* rhombohedral MgZnSi2O6 (R3, #146), In_{Si} center (site 1 of 2), sublattice concentration 1/8: r²SCAN calculated widest gap near the Fermi level 4.729 eV, calculated gap between filled and empty levels 0.000 eV